We ran MACE-MPA-0 (machine-learned potential) on hexagonal TaWCo6 (P-6m2) (+1.5% isotropic strain within the (0001) plane) and found that its energy relative to the unstrained cell is 7.685 meV/atom and its mean in-plane stress, positive in tension is 6.732 GPa.